First-principles data

- ordered In$_{0.625}$Ga$_{0.375}$ [Fmmm]: PBEsol (remark: doubtful: the cell and its end members may not have kept one structure) energy of mixing from In and Ga in the I4/mmm structure 38.78 meV/atom